Computed values

Formula	System	Method	Remark	C 1s binding energy (referenced to the Fermi level, calibrated to one measured line) [eV]
bare Cu(111) surface	C atom (in CO; bonded to O, and to 3 Cu of the surface) of the adsorbed product of the step Ni(CO)4 → Ni(CO)3* + CO*, coverage 1.14 per nm²	RPBE ΔSCF on r2SCAN+rVV10 geometries	its lab check passed, but had no case like this; the product may have lower forms	285.52